Simulation summary

Within r²SCAN, Zr2TaCu2C3 (I4/mmm) is found to have a magnetic moment of 0.00 μB per atom.

Within r²SCAN, SrCaMoTe4 (P-1) (remark: the magnetic order is undecided) is found to have a magnetic moment of 0.05 μB per atom.

MoTe (Cmcm) was studied in r2SCAN+rVV10, where its magnetic moment equals 0.00 μB per atom.

Within r2SCAN+rVV10, Zn3NiTe5 (Cmc21) is found to have a magnetic moment of 0.00 μB per atom.

Within r2SCAN+rVV10, NiGa2Sb3 (R3m) is found to have a magnetic moment of 0.00 μB per atom.

Within r2SCAN+rVV10, CuAl2SiTe6 (P3) is found to have a magnetic moment of 0.00 μB per atom.

Within r2SCAN+rVV10, CdIn2SnAs4 (I-4) is found to have a magnetic moment of 0.00 μB per atom.

Ti3CdB4 (P-6m2) was studied in r²SCAN, where its magnetic moment equals 0.00 μB per atom.

Rb3SmSb2 (Ia-3) was studied in r2SCAN+rVV10 (remark: 4f moments left out), where its magnetic moment equals 0.00 μB per atom.

Within r²SCAN, CaZrSe3 (R-3) is found to have a magnetic moment of 0.00 μB per atom.

PbZr3O2 (Pc) was studied in r2SCAN+rVV10 (remark: the magnetic order is undecided), where its magnetic moment equals 0.03 μB per atom.

Within r2SCAN+U, weberite-type Ag2NiCrF7 (Imma) (remark: the magnetic order is undecided) is found to have a magnetic moment of 0.09 μB per atom.

Mg3ZrO5 (P21/c) was studied in r²SCAN, where its magnetic moment equals 0.00 μB per atom.

Sc6Ni8Ru8Si7 (Fm-3m) was studied in r²SCAN, where its magnetic moment equals 0.00 μB per atom.

BaPdSc2O6 (P21/c) was studied in r²SCAN, where its magnetic moment equals 0.00 μB per atom.

Within r²SCAN, KCuFe2S4 (Cc) is found to have a magnetic moment of 0.00 μB per atom.

Cu5InSe4 (P-4) was studied in r2SCAN+rVV10, where its magnetic moment equals 0.00 μB per atom.

Within r2SCAN+rVV10, MgPdInSb3 (Imm2) is found to have a magnetic moment of 0.00 μB per atom.

Within r2SCAN+U, Fe2Mo2O9 (Cmc21) is found to have a magnetic moment of 0.00 μB per atom.

Within r²SCAN, LiSrP (P63/mmc) is found to have a magnetic moment of 0.00 μB per atom.

Within r2SCANh, CuSnO3 (Ibca) is found to have a magnetic moment of 0.00 μB per atom.

BiAl2O5 (P4/mmm) was studied in r2SCAN+rVV10, where its magnetic moment equals 0.00 μB per atom.

Sn3SbAs (P21/m) was studied in r2SCAN+rVV10, where its magnetic moment equals 0.00 μB per atom.

Pt2O3 (R-3m) was studied in r²SCAN, where its magnetic moment equals 0.00 μB per atom.